HSE06 gives CsRa$_{2}$Ni$_{2}$F$_{9}$ (No. 160) a calculated minimum direct energy gap of 6.37 eV and a calculated band gap including spin-orbit coupling of 6.35 eV.